Computed values

a-InGaZnO$_{4}$ (cooling rate 270 K/ps), O atom (bonded to 2 In and 1 Ga; 2.68 Å from the defect) at interstitial H (charge -1; as a hydroxyl; nearest metals Ga at 2.5 Å, In at 2.7 Å, Zn at 3.0 Å, In at 3.4 Å and In at 3.5 Å); r²SCAN (remark: such values missed their lab check; a learned potential made the glass; it may ionize in a larger cell; metals trap two of the electrons, and in HSE06 such forms are almost never as stable as charge +1); C_Q (e²qQ/h) of ¹⁷O: 5.07 MHz; asymmetry parameter η of the electric field gradient tensor: 0.30
amorphous InGaZnO_x (In/Ga/Zn molar ratio 2/1/1), O atom (bonded to 1 In and 2 Ga; 3.10 Å from the defect) at an O vacancy (charge 0; the missing O was bonded to 2 In and 2 Zn; nearest metals In at 1.3 Å, In at 1.8 Å, Zn at 2.3 Å, Zn at 2.7 Å and Ga at 3.5 Å); LAK on r2SCAN geometries (remark: such values missed their lab check; a learned potential made the glass; includes a lasting rearrangement of the glass); C_Q (e²qQ/h) of ¹⁷O: 4.73 MHz
amorphous InGaZnO_x (In/Ga/Zn molar ratio 4/1/1), O atom (bonded to 3 In at 2.07 to 2.14 Å), quenched, defect-free, sample ID 3; LAK on r2SCAN geometries (remark: such values missed their lab check; a learned potential made the glass); C_Q (e²qQ/h) of ¹⁷O: 2.54 MHz
amorphous In-Ga-Zn oxide (In:Ga:Zn = 1:1:4), O atom (bonded to 1 In, 1 Ga and 1 Zn; 1.59 Å from the defect) at interstitial H (charge +1; as a hydroxyl; nearest metals Zn at 2.5 Å, In at 2.6 Å, Ga at 2.7 Å, In at 2.8 Å and Zn at 2.9 Å); LAK on r2SCAN geometries (remark: such values missed their lab check; a learned potential made the glass); C_Q (e²qQ/h) of ¹⁷O: -3.22 MHz
amorphous In-Zn oxide (In:Zn = 1:1), O atom (bonded to 2 In and 1 Zn; 3.28 Å from the defect) at interstitial H (charge -1; as a hydroxyl; nearest metals Zn at 2.4 Å, Zn at 2.6 Å, Zn at 2.7 Å, Zn at 2.7 Å and Zn at 2.9 Å); HSE06 on r2SCAN geometries (remark: such values missed their lab check; a learned potential made the glass; it may ionize in a larger cell; metals trap two of the electrons, and in HSE06 such forms are almost never as stable as charge +1; includes a lasting rearrangement of the glass); C_Q (e²qQ/h) of ¹⁷O: 4.27 MHz
amorphous InGaZnO_x (In/Ga/Zn molar ratio 2/2/1), O atom (bonded to 2 Ga and 1 Zn at 1.87 to 1.95 Å), quenched, defect-free, sample ID 7; r2SCAN with semicore states (remark: such values missed their lab check; a learned potential made the glass); C_Q (e²qQ/h) of ¹⁷O: 3.68 MHz
amorphous InGaZnO_x (In/Ga/Zn molar ratio 1/1/2), O atom (bonded to 2 In and 2 Zn; 2.96 Å from the defect) at an O vacancy holding one H (charge -1; as H on metal; the missing O was bonded to 1 In and 2 Zn; nearest metals Zn at 1.9 Å, Zn at 2.3 Å, Zn at 2.9 Å, In at 2.9 Å and Zn at 3.3 Å); HSE06 on r2SCAN geometries (remark: such values missed their lab check; a learned potential made the glass; it may ionize in a larger cell; metals trap two of the electrons, and in HSE06 such forms are almost never as stable as charge +1; includes a lasting rearrangement of the glass); C_Q (e²qQ/h) of ¹⁷O: 2.42 MHz
amorphous In-Ga-Zn oxide (In:Ga:Zn = 4:2:3), O atom (bonded to 2 In and 2 Ga; 3.52 Å from the defect) at an O vacancy holding two H (charge +2; as one H on metal and a hydroxyl; the missing O was bonded to 3 In and 1 Zn; nearest metals In at 2.0 Å, Zn at 2.1 Å, In at 2.3 Å, In at 2.7 Å and Ga at 3.1 Å); HSE06 on r2SCAN geometries (remark: such values missed their lab check; a learned potential made the glass); C_Q (e²qQ/h) of ¹⁷O: 3.18 MHz
In-Zn-O in the amorphous phase (In:Zn at. ratio 1:3), O atom (neighbours Zn at 1.92 Å (which has 3 O), Zn at 1.98 Å (4 O), In at 2.15 Å (6 O); 2.23 Å from the defect) at an O vacancy holding one H (charge -1; as H on metal; the missing O was bonded to 1 In and 3 Zn; nearest metals Zn at 1.5 Å, Zn at 1.7 Å, Zn at 1.8 Å, Zn at 2.6 Å and Zn at 2.9 Å); r²SCAN (remark: such values missed their lab check; a learned potential made the glass; metals trap two of the electrons, and in HSE06 such forms are almost never as stable as charge +1); C_Q (e²qQ/h) of ¹⁷O: 4.61 MHz; asymmetry parameter η of the electric field gradient tensor: 0.73
In-Ga-O in the amorphous phase (In:Ga at. ratio 1:1), O atom (bonded to 2 In and 1 Ga; 3.56 Å from the defect) at interstitial H (charge -1; as a hydroxyl; nearest metals In at 2.6 Å, In at 2.7 Å, Ga at 2.8 Å, In at 2.8 Å and In at 3.0 Å); r²SCAN (remark: such values missed their lab check; a learned potential made the glass; the structure isn't a minimum in HSE06; metals trap two of the electrons, and in HSE06 such forms are almost never as stable as charge +1; includes a lasting rearrangement of the glass); C_Q (e²qQ/h) of ¹⁷O: 4.81 MHz; asymmetry parameter η of the electric field gradient tensor: 0.69
amorphous InGaZnO_x (In/Ga/Zn molar ratio 5/1/3), O atom (bonded to 2 In and 2 Zn at 1.96 to 2.16 Å), quenched, defect-free, sample ID 2; r2SCAN with semicore states (remark: such values missed their lab check; a learned potential made the glass); C_Q (e²qQ/h) of ¹⁷O: 2.49 MHz
Ga-Zn-O in the amorphous phase (Ga:Zn at. ratio 2:1), O atom (bonded to 2 Ga and 1 Zn at 1.86 to 2.04 Å), quenched, defect-free, sample ID 1; r2SCAN with semicore states (remark: such values missed their lab check; a learned potential made the glass); C_Q (e²qQ/h) of ¹⁷O: 4.11 MHz
amorphous InGaZnO_x (In/Ga/Zn molar ratio 1/3/6), O atom (bonded to 4 Zn at 1.94 to 1.99 Å), quenched, defect-free, sample ID 2; LAK on r2SCAN geometries (remark: such values missed their lab check; a learned potential made the glass); C_Q (e²qQ/h) of ¹⁷O: 1.34 MHz
In-Ga-O in the amorphous phase (In:Ga at. ratio 3:1), O atom (bonded to 3 In; 2.67 Å from the defect) at an O vacancy holding one H (charge +1; as H on metal; the missing O was bonded to 3 In and 1 Ga; nearest metals Ga at 1.8 Å, In at 2.3 Å, In at 2.4 Å, In at 2.8 Å and In at 3.7 Å); r²SCAN (remark: such values missed their lab check; a learned potential made the glass); C_Q (e²qQ/h) of ¹⁷O: 5.39 MHz; asymmetry parameter η of the electric field gradient tensor: 0.63
amorphous InGaZnO_x (In/Ga/Zn molar ratio 3/1/2), O atom (bonded to 4 In; 3.61 Å from the defect) at interstitial H (charge -1; as a hydroxyl; nearest metals In at 2.4 Å, In at 2.5 Å, Ga at 2.6 Å, Zn at 2.7 Å and Zn at 2.8 Å); LAK on r2SCAN geometries (remark: such values missed their lab check; a learned potential made the glass; metals trap two of the electrons, and in HSE06 such forms are almost never as stable as charge +1); C_Q (e²qQ/h) of ¹⁷O: -0.85 MHz